Calculated properties

Al3GaO6 (R3, #146), neutral Al vacancy (site 3 of 3), 40 atoms per supercell | PBE+D3 | net spin moment of the cell 3 μB | largest spin moment on one atom 0.247 μB
Sc2InAlO6 (R3), neutral In vacancy, 40-atom cell | r2SCAN | net spin moment of the cell 2.999 μB | largest spin moment on one atom 0.553 μB
BaHgO2 (R-3m, #166), neutral Hg vacancy, 28 atoms per supercell | r2SCAN | net spin moment of the cell 2 μB | largest spin moment on one atom 0.868 μB
InAl3O6 (R3, #146), neutral Al vacancy (site 2 of 3), 40 atoms per supercell | PBEsol | net spin moment of the cell 3 μB | largest spin moment on one atom 0.302 μB
GaP, neutral P self-interstitial, 32 atoms per supercell | PBE (remark: doubtful) | net spin moment of the cell 0.000 μB | largest spin moment on one atom 0.000 μB
Mg2CdZnO4 (P3m1, #156), neutral Zn vacancy, 32 atoms per supercell | PBE (remark: doubtful: the moment doesn't fit the electron count, so bands are partly filled on this k-mesh) | net spin moment of the cell 1.699 μB | largest spin moment on one atom 0.280 μB
GeSi2N4 (P21/m, #11), O substitutional on N (site 3 of 4), substitution level 1/16 | LDA (remark: doubtful: the moment doesn't fit the electron count, so bands are partly filled on this k-mesh) | net spin moment of the cell 0.851 μB | largest spin moment on one atom 0.257 μB
Sn2SiGe3 (P3m1), neutral Si vacancy (next to 4 Sn), 36-atom cell | PBEsol (remark: doubtful) | net spin moment of the cell 0.170 μB | largest spin moment on one atom 0.015 μB